Calculated properties

Q: What does r²SCAN+rVV10 give for F5K2 [C2/m]?
A: The volume is 16.2 Å³ per atom.

Task: estimate the DFT (r2SCAN) result for BaB2C4 [Ama2].
Answer: calculated band gap 0.00 eV